Computed values

DFT-HSE06 run on ordered SrInAlTe2.5Se1.5 (No. 1) (remark: doubtful: it includes the strain energy of another functional's geometry) finished: enthalpy of mixing ΔH_mix from the P4/nbm end members SrInAlTe4 and SrInAlSe4 = 16.05 meV atom⁻¹